## bare (0001)-oriented ruthenium surface, ordered monolayer of C6H6O (R-OH → RO* + ½ H2, R = phenyl), surface density 3.97 molecules per nm², 2 in each cell
BEEF-vdW on rev-vdW-DF2 geometries results
remark: not checked against measurements
work function of the uncoated surface: 5.24 eV

## amorphous HfO2 with 6.7 OH per nm², surface O atom (bonded to 2 Hf, and to N of the adsorbate; 2.2 Å below the adsorbate-free surface's top heavy atom) beside intact adsorbed NH, coverage 0.84 per nm²
HSE06 ΔSCF on r2SCAN+rVV10 geometries results
remark: its lab check passed, but had no case like this; one small patch, and a learned potential made the glass; a bond of the surface opens
core-level O 1s binding energy (from the vacuum level of the adsorbate-free surface, calibrated to one measured line): 536.03 eV
core-level O 1s binding-energy shift (relative to the substrate's own line): 1.68 eV

## amorphous In2O3, In atom (with a share of the trapped electrons; neighbours O at 2.08, 2.13, 2.17 and 2.59 Å; nearest metal In at 2.89 Å; 1.43 Å from the defect) at an O vacancy with one H 3.3 Å away (charge -1; as H on metal; the missing O was bonded to 3 In; the metals nearest to the vacant site are In at 1.4 Å, In at 1.9 Å, In at 2.3 Å, In at 3.1 Å and In at 3.8 Å)
LAK ΔSCF on r2SCAN geometries results
remark: not checked against measurements; a learned potential made the glass; metals trap two of the electrons, and in HSE06 such forms are almost never as stable as charge +1; without the cell's charged background, about 0.2 eV higher per unit of positive charge
core-level In 3d binding-energy shift (relative to its element's mean in the defect-free film): -0.10 eV

## 3C-silicon carbide (space group F-43m), complex formed by a boron-for-carbon substitution and a boron-for-silicon substitution (B_C–B_Si), 3C polytype, charge -1, spin 1/2, about C3v symmetry, nucleus: C with 4 Si at 1.88 to 1.92 Å, 3.15 Å from the atom with the most spin, mean of 3 alike
HSE results
isotropic ¹³C hyperfine coupling a: 11.8 MHz
axial ¹³C hyperfine coupling b (A∥ = a + 2b): 3.06 MHz
net spin on the atom (in its Voronoi cell): 0.028 electrons
net s spin on the atom (in its PAW sphere): 0.002 electrons
net p spin on the atom (in its PAW sphere): 0.016 electrons

## wurtzite aluminum nitride, complex formed by a gallium-for-aluminum substitution and a vacancy on the nitrogen sublattice (Ga_Al–V_N), charge +2, spin 1/2, about Cs symmetry, nucleus: Al with 3 N at 1.83 to 1.84 Å, 3.39 Å from the atom with the most spin, mean of 2 alike
DD-PBE0 on HSE06 geometries results
remark: the isotropic part lacks core polarization
isotropic ²⁷Al hyperfine coupling a: 39.5 MHz
axial ²⁷Al hyperfine coupling b (A∥ = a + 2b): 10.8 MHz

## amorphous Ga-Zn oxide (Ga:Zn = 5:1), O atom (neighbours Ga at 1.89 Å (which has 3 O), Ga at 1.98 Å (5 O), Ga at 2.06 Å (5 O); 3.02 Å from the defect) at an O vacancy (charge 0; the missing O was bonded to 3 Ga and 1 Zn; nearest metals Ga at 1.4 Å, Ga at 1.8 Å, Zn at 2.6 Å, Ga at 2.8 Å and Ga at 3.5 Å), 1 eV broadening, energy scale calibrated to ZnO's measured peak
LAK with a full core hole on r2SCAN geometries results
remark: not checked against measurements; a learned potential made the glass; includes a lasting rearrangement of the glass
peak cross-section of the O K-edge absorption (1st of 3 peaks): 0.88 Mb
peak cross-section of the O K-edge absorption (2nd of 3 peaks): 1.00 Mb
peak cross-section of the O K-edge absorption (3rd of 3 peaks): 0.36 Mb

## a-Al2O3/a-InGaZnO4 stack, O atom (bonded to 1 H at 0.96 Å, 1 Zn at 2.20 Å and 1 In at 2.21 Å; bonded to the added H; 4.7 Å into the amorphous InGaZnO4 from the interface) at a Ga vacancy with added 2 H (charge -1; 2.3 Å into the amorphous InGaZnO4 from the interface) in a stack
HSE06 ΔSCF results
remark: atoms' shifts narrowly missed their lab check; one small model of the interface; includes a wider rearrangement of the stack; an unsure alignment; the passivant doesn't stay bonded at the defect
core-level O 1s binding-energy shift (relative to the mean line inside the amorphous InGaZnO4 without the defect): 1.34 eV

## reaction MoHCp(CO)3* + O* → MoH(CO)3* + cyclo[CH(O)CHCHCHCH]* on Mo(110) precovered with 11.4 O per nm², supercell area of 1.75 nm²
harmonic transition-state theory on rev-vdW-DF2 results
remark: this method missed its lab check on clean surfaces' barriers; a bond is so stretched that an adsorbate may be little more than its pieces; it may split as it lands; the layer rearranges into a lower form than its reference; the layer has a lower arrangement that the search missed; the barrier may be far too high, as the path may not begin at the reactant's lowest pose; only an estimate, as no saddle converged; may be too fast, as any rise to the separated fragments isn't counted
log10 of the forward rate constant in s⁻¹ (200 °C, per site at unit coverages): -23.5
log10 of the forward rate constant in s⁻¹ (300 °C, per site at unit coverages): -16.8
log10 of the forward rate constant in s⁻¹ (400 °C, per site at unit coverages): -12.1